Calculations on AuRhF6 (C2/m, monoclinic) with r2SCAN+rVV10 shifted to the HSE06 gap yield a zero-frequency electronic refractive index of 3.78, an electronic contribution to the dielectric constant of 14.3, a zero-frequency electronic birefringence Δn(0) of 3.090, a birefringence at 589 nm of 1.754, a direct absorption edge (α = 1 μm⁻¹) of 0.94 eV and a theoretical onset–gap separation (E_onset − E_gap) of 0.02 eV.

Calculations on Ca3Sb2Te2S4 (R-3m, rhombohedral) with r2SCAN shifted to the HSE06 gap+SOC yield a zero-frequency electronic refractive index of 3.25, an electronic contribution to the dielectric constant of 10.6, a n at 589 nm of 4.05, a zero-frequency electronic birefringence Δn(0) of 0.237, a birefringence at 589 nm of 0.652 and a direct absorption edge (α = 1 μm⁻¹) of 1.31 eV.